Crystal, Symmetry, Method, Width of hyperbolic range [eV], Mean interband ε2 from 800 to 2500 nm
monoclinic RhMg2Ca3, "C2/c, #15", r²SCAN, 0.00, 31
tetragonal Bi2InY, "P4/mmm, #123", r2SCAN+rVV10, 0.00, 43
hexagonal Ni5Sc, "P6/mmm, #191", r²SCAN, 0.00, 49
orthorhombic TlAg6O11N, "Fmm2, #42", r²SCAN, 0.00, 5.3
Ho2CuGe6, Amm2, r²SCAN, 0.00, 52
orthorhombic AgY2Si, "Amm2, #38", r²SCAN, 0.00, 24
orthorhombic In4Au4Ca3, "Immm, #71", r²SCAN, 0.00, 42
trigonal Pd2Rh2Ni, "P-3m1, #164", r²SCAN, 0.00, 62